## near-interface oxygen interstitial in SiO2/4H-SiC(11-20), depth of 0.0 Å in amorphous SiO2 from interface 1, 3 Si neighbor(s) in charge state +2, 2 Si neighbor(s) in charge state -2
TASK results
remark: one site in one model; the defect moves or rebonds away from this site; the same calculation in HSE06 missed its lab check
defect level (0/-2) above E_V of 4H-SiC: 2.13 eV

## substitutional Si on the C site near the Al2O3/4H-SiC(0001) interface, 0.5 Å into 4H-SiC from interface 2, the C face (000-1) against Al2O3, site bonded to 1 O + 3 Si
DFT (r2SCAN) results
remark: one site in one model; one charge is only metastable; not converged with the cell's size; the same calculation in HSE06 missed its lab check
defect level (+2/+1) above E_V of 4H-SiC: -0.08 eV